We ran PBEsol on Ni$_{5}$In$_{2}$ (No. 66) (+3% biaxial strain in the (001) plane, other dimensions held) and found that its density of states within about 0.4 eV of the Fermi level is 1.133 states/eV per atom, its energy relative to the unstrained cell is 25.27 meV/atom and its mean in-plane stress, positive in tension is 9.335 GPa.